Calculated properties

Within GGA-PBEsol, GaAl3P3Sb (space group Cm) is found to have a calculated band gap of 0.27 eV.

Within GGA-PBEsol, Mg₄CdS₅ (space group R3m) is found to have a linear birefringence (e-ray index minus o-ray index) of -0.016.

In3AlAsSb3 (space group P3m1) was studied in HSE06, where its shear modulus (VRH average) equals 26.21 GPa, its VRH Young's modulus equals 66.84 GPa, its C11 equals 86.73 GPa, its C12 equals 34.28 GPa, its C13 equals 25.15 GPa and its C33 equals 102.9 GPa.

Within r²SCAN, V₅Mo (space group P-3m1) (-1.2% isotropic strain within the (0001) plane) (remark: without LO-TO splitting) is found to have a highest optical phonon frequency at Γ of 290 1/cm.

As measured, Sc6WO12 (R-3) has a formation enthalpy of -6577.2 kJ/mol. Sc₆WO₁₂ (space group R-3) was studied in r2SCAN+rVV10, where its formation energy from the elements equals -3.63 eV per atom.

Mg₃PtCu₂ (space group P4/mmm) was studied in HISS, where its density of states N(E) averaged over approximately E_F ± 0.2 eV equals 0.265 states/eV per atom.

Cs₂Ba₂BiSb (space group P-4m2) was studied in PBE0, where its volume per atom equals 53.8 Å3/atom.

tetragonal barium tungstate (P = 4.5 GPa) was studied in r²SCAN, where its volume change equals -6.027 %.